We ran r²SCAN on MgZn₂SeTe₂ (space group Imm2) and found that its maximum zone-centre vibrational frequency of the computational cell is 282.5 cm^-1.

We ran r2SCAN+D3(BJ) on LaFCl2 (space group R3m) and found that its maximum zone-centre vibrational frequency of the computational cell is 370.2 cm^-1.

We ran PET-OMat-S (machine-learned potential) on epsilon-Ti2N (space group P42/mnm) and found that its maximum zone-centre vibrational frequency of the computational cell is 619.0 cm^-1.

We ran GGA-PBEsol on KInI₂ (space group R3m) and found that its maximum zone-centre vibrational frequency of the computational cell is 112.8 cm^-1.